When substitutional As on the O site in monoclinic HfO2 (No. 14) (on the O site with 3 Hf neighbours at a mean 2.08 Å, net spin 0 μB at charge +7 and 1 μB at charge +6) is calculated with DD-r2SCAN + one-dimensional multiphonon theory with HSE06 coupling (remark: it has rearranged away from the named sites; one charge is never the lowest (negative U); an unsure charge correction; the carrier changes its orbital on the way; one vibration describes it poorly; from an extrapolated curve; other routes probably dominate; such values missed their lab check badly, and real capture can be far faster), the direct NMP electron capture cross section, 300 K, charge state +7 is 9.3e-17 cm².